Computed values

Within r²SCAN, intermetallic Hf2Ir5Sn (Pbam, #55) is found to have a plasma frequency of 2.56 eV, a rms Fermi velocity of 3.43 ×10⁵ m/s, a resistivity times mean free path of 27.5 ×10⁻¹⁶ Ω m², a lowest plasma frequency of 1.84 eV, a highest plasma frequency of 3.06 eV and a resistivity times mean free path along best axis of 19.9 ×10⁻¹⁶ Ω m². intermetallic Cu5AuZn4 (P4/mmm, #123) was studied in r²SCAN, where its plasma frequency equals 8.38 eV, its rms Fermi velocity equals 11.8 ×10⁵ m/s, its resistivity times mean free path equals 8.46 ×10⁻¹⁶ Ω m², its lowest plasma frequency equals 7.85 eV, its highest plasma frequency equals 8.64 eV and its resistivity times mean free path along best axis equals 7.79 ×10⁻¹⁶ Ω m².